Computed values

formula  space group  method  bulk modulus [GPa]
CuGa2PS2  I-4m2, #119  HSE06 hybrid DFT  81
La4PdPSeS  P2/m, #10  r2SCAN meta-GGA  72
Ru5NiIr5Co  Imm2, #44  PET-OMat-S (machine-learned potential)  278
IrPt4Ni7  P-3m1, #164  GGA-PBEsol  255
Sc5Co  C2/m, #12  GGA-PBEsol  66
Mg4La5Al  P4/mmm, #123  GGA-PBEsol  38
spinel cadmium aluminate  -  GGA-PBEsol  187
La3Pt2NiIn3  P-62m, #189  GGA-PBEsol  91
Pd3Pt2Ag3  Amm2, #38  EAM (force field)  163
TiTa2Mo  Immm, #71  PET-MAD-S 1.6 (machine-learned potential)  157
Nb12Mo3W  I4/mmm, #139  SevenNet-l3i5 (machine-learned potential)  199
Cd4Hg2SeSTe4  C222, #21  SG4  45
Co2Pd2Ni5  C2/m, #12  r2SCAN meta-GGA  203
Au3CuIn  P2_1/c, #14  PET-MAD-S 1.6 (machine-learned potential)  104
Mn3Ge2  R-3m  GGA-PBEsol  179
TaW3Mo2N6  P3m1, #156  SevenNet-0 (machine-learned potential)  251
Ga3PAs2  Pm, #6  PET-OMat-S (machine-learned potential)  64
CoBiS2  C2/m, #12  r2SCAN meta-GGA  94
Ca3Zn9In2Ga  Fmm2, #42  SevenNet-0 (machine-learned potential)  50
YScSi  I4/mmm, #139  SevenNet-l3i5 (machine-learned potential)  77
LaRuNiGa2  P4/nmm, #129  GGA-PBEsol  111
Y2PtAs2  P6_3mc, #186  PET-OMAD-S (machine-learned potential)  94
Fe8Zn  I4/mmm, #139  PET-OMat-S (machine-learned potential)  118
MgHgZn2Se2S2  Cm, #8  r2SCAN meta-GGA  60